| compound | symmetry | method | result |
|---|---|---|---|
| Ag1 Al5 Ni4 | P4/mmm, No. 123 | r2SCAN | E_form -0.55 eV/atom |
| Nb2AsP | Imm2 | r2SCAN | elastic stiffness constant C11 323 GPa; elastic stiffness constant C12 145 GPa; elastic stiffness constant C13 109 GPa; elastic stiffness constant C22 311 GPa; elastic stiffness constant C23 129 GPa; elastic stiffness constant C33 258 GPa |
| Au2 Ba1 Ga5 | C2/m, No. 12 | r2SCAN | plasma frequency ωp 4.64 eV; RMS Fermi velocity 7.78 ×10⁵ m/s; figure of merit ρ0λ 18.5 ×10⁻¹⁶ Ω m²; smallest intraband plasma frequency 4.23 eV; max. plasma freq. 5.01 eV; ρλ product along the best axis 16.4 ×10⁻¹⁶ Ω m² |
| Cr12 Ga2 S24 Zn3 | I-4m2, No. 119 | r2SCAN | effective valence band density of states (300 K) 3.1e+20 cm⁻³; splitting between the top valence band and the next same-spin band 0.00 eV; energy separation between the spin-up and spin-down valence-band maxima 0.35 eV |
| LiGd(CN2)2 | P21/m | r2SCAN | per-atom electron population of the occupied Gd(5d) states 1.3; band center ε_5d − E_VBM of occupied Gd states -3.86 eV; per-atom electron population of the occupied Gd(4f) states 7.1; band center ε_4f − E_VBM of occupied Gd states -3.58 eV; per-atom electron population of the occupied C(2p) states 1.9; band center ε_2p − E_VBM of occupied C states -4.83 eV |
| B2 O6 Zn3 | P-1, No. 2 | r2SCAN | elastic stiffness constant C11 90.1 GPa; elastic stiffness constant C12 74.1 GPa; elastic stiffness constant C13 65.0 GPa; elastic stiffness constant C22 159 GPa; elastic stiffness constant C23 96.9 GPa; elastic stiffness constant C33 210 GPa |
| Hf3 Sn3 Ti2 | P6_3/mcm, No. 193 | r2SCAN | average interband contribution to Im(ε) in the 800–2500 nm range 27 |
| Sn2 Sr1 Zn2 | P4/nmm, No. 129 | r2SCAN | density of electronic states at εF 0.21 per eV per atom |
| AlZrBr7 | Pc | r2SCAN+rVV10 | per-atom electron population of the occupied Al(3p) states 1.5; per-atom electron population of the occupied Zr(4d) states 2.5; per-atom electron population of the occupied Br(4p) states 5.3; band center ε_4p − E_VBM of occupied Br states -1.45 eV |
| Al1 Fe1 Ru1 Si1 | F-43m, No. 216 | r2SCAN | L* value 73; a* (CIELAB colour) -4; CIELAB b* 8; C* 9 |
| O9 Pb2 V3 | Cc, No. 9 | r2SCAN+U | max. atomic-sphere spin moment ms 0.71 Bohr magnetons; energy difference E_non-AM − EAM between the most stable non-altermagnetic and altermagnetic orders -0.7 meV per magnetic atom |
| Al7 Mg12 Sr2 | P-3, No. 147 | r2SCAN | per-atom electron population of the occupied Al(3p) states 3.4; centroid of the occupied Al 3p PDOS (EF = 0) -2.16 eV |
| Mg3Rh3Ge | R-3m | r2SCAN | K0 126 GPa |
| Ga1 O1 Sb1 Sc4 | Cmcm, No. 63 | r2SCAN | ρλ along the worst axis 32.2 ×10⁻¹⁶ Ω m²; current spin polarization 20 % |
| C2 Cr1 Ga2 V3 | P3m1, No. 156 | r2SCAN | K0 169 GPa |
| Ag6 Cu1 F12 | P-1, No. 2 | r2SCAN+U | mean Bader effective charge QB of Ag 1.12 e; mean Bader effective charge QB of Cu 1.49 e; mean Bader effective charge QB of F -0.69 e |
| Na2 S4 Sn1 Sr1 | R3c, No. 161 | r2SCAN | average electron effective mass 0.46 m_0 |
| F8 Li2 Pa1 Sr1 | I-4, No. 82 | r2SCAN | E_form -3.86 eV/atom |
| Br1 Cl1 Ti1 | Pmn2_1, No. 31 | r2SCAN+U+rVV10 | energy above hull (E_hull) 6 meV per atom; D_calc 3.54 g/cm³ |
| O1 Sc4 Sn1 Zn1 | Cmcm, No. 63 | r2SCAN | average volume of scandium atoms by Bader partitioning 12.6 Å3; average volume of zinc atoms by Bader partitioning 33.7 Å3; average volume of tin atoms by Bader partitioning 39.4 Å3; average volume of oxygen atoms by Bader partitioning 12.1 Å3 |
| Pd1 Tm1 Zn1 | Pnma, No. 62 | r2SCAN | Pd-site Vzz 12.3 ×10²¹ V/m²; quadrupole asymmetry parameter for palladium 0.94; Pd quadrupolar coupling magnitude 197 MHz; highest-frequency Pd NQR line 52.6 MHz; Zn-site Vzz -2.82 ×10²¹ V/m²; quadrupole asymmetry parameter for zinc 0.17 |
| Ga1 Pt2 Zn1 | P4/mmm, No. 123 | r2SCAN | shear modulus G 67.1 GPa; E 181 GPa; Poisson's coefficient ν 0.35; D_calc 15.1 g/cm³; bulk modulus B 200 GPa; universal elastic anisotropy (AU) 0.60 |
| Li2CoRh2O6 | C2/m | r2SCAN+U | average electron effective mass 7.60 m_0 |
| Ge1 Mn1 Rh2 | P4/mmm, No. 123 | r2SCAN | average volume of rhodium atoms by Bader partitioning 16.2 Å3; average volume of manganese atoms by Bader partitioning 9.9 Å3; average volume of germanium atoms by Bader partitioning 13.1 Å3 |
| In3 Mg3 Sn1 | P6_3/m, No. 176 | r2SCAN | E_form -0.02 eV/atom |
| Hf1 Rh1 Ru1 Zr1 | F-43m, No. 216 | r2SCAN | K0 190 GPa |
| Ni4 Sb1 Zn1 | C2/m, No. 12 | r2SCAN | nearest-neighbour Ni–Ni distance 2.54 Å; minimum Ni–Sb interatomic distance 2.56 Å; minimum Ni–Zn interatomic distance 2.56 Å |
| Ru1 S3 U1 | Pnma, No. 62 | r2SCAN | magnetic moment 0.00 μ_B/atom |
| LiPuOSe | P4/nmm | r2SCAN | electron mass m* in the basal (ab) plane 2.6 m_0 |
| Ag1 Ba1 O8 S2 | P-1, No. 2 | r2SCAN | S-site Vzz -1.47 ×10²¹ V/m²; quadrupole asymmetry parameter for sulfur 0.46; S quadrupolar coupling magnitude 2.47 MHz; highest-frequency S NQR line 1.28 MHz |
| Y2Co2AlSn3 | Cm | r2SCAN | unscreened Drude plasma frequency ħω_p 3.10 eV; minimum Drude plasma frequency over polarization directions 2.31 eV; position of the lowest plasmon resonance 15.23 eV; absorptance averaged over the solar spectrum in the opaque limit 48 %; visible light transmission (VLT) through a 10 nm film 22 %; width of the hyperbolic frequency range 0.00 eV |
| Ba1 Cl1 Cu1 O2 | Cmcm, No. 63 | r2SCAN shifted to the HSE06 gap | static refractive index n(0) 1.87; ε_inf 3.51; refractive index at 589 nm 1.94; optical birefringence (λ → ∞) 0.378; birefringence value (Δn) at λ = 589 nm 0.453; Abbe value 18 |